Computed values

Cs2TlCl3 (Immm, no. 71) | HSE06 (remark: doubtful) | hole eff. mass (directional harmonic avg.): 1.449 m_0
RbAlO2 (I-42d) | PBEsol | hole eff. mass (directional harmonic avg.): 1.804 m_0 | G_VRH: 30.61 GPa | Hill-averaged Young's modulus: 80.59 GPa | stiffness matrix element C11: 155.1 GPa | stiffness matrix element C12: 22.19 GPa
MgGa2GeN4 (I-42m) | MGGAC | hole eff. mass (directional harmonic avg.): 0.625 m_0
Rb3K2AgBiSb (R3m, no. 160) | r2SCAN+SOC | hole eff. mass (directional harmonic avg.): 0.775 m_0 | alloy formation enthalpy from the R-3m parent compounds Rb3K2AgSb2 and Rb3K2AgBi2: 1.406 meV per atom
PbSnSSe (R-3m, no. 166) | HSE06 (remark: doubtful: the gap is so narrow that the bands may be inverted) | hole eff. mass (directional harmonic avg.): 0.075 m_0
Ca2Bi2O7 (C2/m, no. 12) | LDA (remark: doubtful) | hole eff. mass (directional harmonic avg.): 2.422 m_0
Tl2NbIO6 (R3m) | PBEsol | hole eff. mass (directional harmonic avg.): 0.670 m_0 | stiffness matrix element C11: 107.2 GPa | stiffness matrix element C12: 46.22 GPa | stiffness matrix element C13: 27.28 GPa | stiffness matrix element C33: 89.99 GPa | stiffness matrix element C44: 12.71 GPa
CaGa2Se4 (I422, no. 97) | PBEsol | hole eff. mass (directional harmonic avg.): 0.582 m_0 | G_VRH: 21.46 GPa | Hill-averaged Young's modulus: 54.06 GPa | stiffness matrix element C11: 50.82 GPa | stiffness matrix element C12: 30.42 GPa